Computed values

HSE06+D3 run on Sr3Pb5TeBr14 (P21/m) finished: calculated least direct gap = 2.58 eV, density = 6.20 g/cm³, energy above competing phases = 23 meV/atom
r2SCAN meta-GGA run on zircon-type ScPO4 (I41/amd) finished: calculated least direct gap = 5.42 eV
HSE06 hybrid DFT run on SbOI (P4/nmm) finished: calculated least direct gap = 2.28 eV
r2SCAN meta-GGA run on CaRh2O4 (Pnma) finished: calculated least direct gap = 1.22 eV
HSE06 hybrid DFT run on LiYS2 (R-3m) finished: calculated least direct gap = 4.01 eV, density = 3.28 g/cm³
HSE06 hybrid DFT run on CsScO2 (P63/mmc) finished: calculated least direct gap = 4.39 eV, density = 5.44 g/cm³, energy above competing phases = 145 meV/atom
r2SCAN meta-GGA run on Ca3Al2P4 (C2/c) finished: calculated least direct gap = 1.55 eV
HSE06 hybrid DFT run on double perovskite Ba2LuTaO6 finished: calculated least direct gap = 5.07 eV, density = 8.19 g/cm³, energy above competing phases = -89 meV/atom
HSE06 hybrid DFT run on CsRbBr6 (R-3m) finished: calculated least direct gap = 3.25 eV
r2SCAN meta-GGA run on HgGaF4 (P2/m) finished: calculated least direct gap = 3.67 eV
r2SCAN meta-GGA run on Cs4MgI3Br3 (R3c) finished: calculated least direct gap = 4.18 eV
HSE06 hybrid DFT run on NaHoTi2O6 (P21/m) (remark: 4f levels left out) finished: calculated least direct gap = 3.90 eV